Simulation summary

crystal; space group; system; theory; remark; result
S3Se5Ta2W2; No. 156; neutral W vacancy defect (Vac_{W}) (site 2 of 2), 48-atom cell, from the pure elements; r2SCAN+rVV10; -; defect formation energy 5.3 eV
Al3Ti2Zn(100); No. 65; 7.7 Å film; r²SCAN; -; "mean nearest-neighbor separation 2.718 angstrom; slab thickness d between the centres of the outermost atoms 5.811 angstrom; smallest interatomic separation 2.697 angstrom"
CZTS; No. 112; neutral Zn self-interstitial (Zn_{i}), 32-atom cell; evGW@r2SCAN; -; "theoretical largest gap near EF 0.517 eV; theoretical HOMO-LUMO gap 0.517 eV"
GaIr4TiZn2; No. 123; neutral Ti on the Ir site (Ti_{Ir}), 32-atom cell; r²SCAN; -; density of states within about 0.4 eV of the Fermi energy 0.274 states/eV per atom
Au2Si2Yb(100); No. 139; 10.6 Å film; SG4; doubtful; density of states within about 0.2 eV of the Fermi energy 0.411 states/eV per atom
SnTiZr(100); No. 139; 5.9 Å film; PBEsol; -; "density of states within about 0.2 eV of the Fermi energy 1.205 states/eV per atom; spin polarization near EF 6.94 %"
Al3Cu2; No. 164; Fe substitutional on Al (Fe_{Al}) (11-fold site), 1 in 18; PBEsol; -; "density of states within about 0.4 eV of the Fermi energy 0.285 states/eV per atom; spin polarization near EF -15.71 %; net magnetic moment of the simulation cell (spin only) 1.108 μB; largest on-site spin moment 1.305 μB"
Sb2SnTe4; No. 166; vanadium substitutional on Sb, 1 in 8; r2SCAN+rVV10; -; energy of substitution -0.8 eV